Simulation summary

harmonic transition-state theory on RPBE//rev-vdW-DF2 run on the reaction CH3CH2I* → CH3CHI* + H* on Mo(110) precovered with 10.7 O per nm², 1.12 nm² cell (remark: the layer rearranges into a higher form than its reference, and a lower one may exist; an adsorbed state may be short-lived; the layer rearranges into a lower form than its reference; the layer has a lower arrangement that the search missed; further bonds break past the saddle) finished: log10 of the reverse rate constant in s⁻¹ at 300 °C, per site at unit coverages = 7.6